## zinc tin arsenide (R3m, rhombohedral), start: r²SCAN
G0W0's levels and their symmetry (from r2SCAN, with HSE06's spin-orbit coupling) results
G0W0 class margin: 0.17 eV
signed inversion gap at the G0W0 level (negative when bands are inverted): -0.17 eV